First-principles data

Cu₃Ni (Pm3̄m) by GGA-PBEsol → lattice parameter along the a axis 3.536 angstrom